We ran LDA on trigonal Hf2Nb3CrN6 (P3m1) (remark: doubtful: it includes the strain energy of another functional's geometry) and found that its formation energy is -1.48 eV per atom.
When monoclinic Ag2HgSiSSe3 (Cm) is calculated with r²SCAN-L, the formation energy is -0.30 eV per atom.
When monoclinic NaCu7O4 (C2/m) is calculated with PBEsol, the formation energy is -0.51 eV per atom.
When tetragonal MgTaRh2 (P4/mmm) is calculated with optPBE-vdW, the formation energy is -0.57 eV per atom.
We ran optB88-vdW on CaIrO3-type ZnGeO3 and found that its formation energy is -1.56 eV per atom.
When LaIr2In2 (I4/mmm) is calculated with optB86b-vdW (remark: doubtful: it includes the strain energy of another functional's geometry), the formation energy is -0.26 eV per atom.
We ran PBEsol on monoclinic In3Ga3Al4P6Bi4 (Cm) and found that its formation energy is -0.09 eV per atom.
We ran PET-MAD-S 1.6 (machine-learned potential) on tetragonal Hg4SSe2Te (I-42m) and found that its formation energy is -0.23 eV per atom.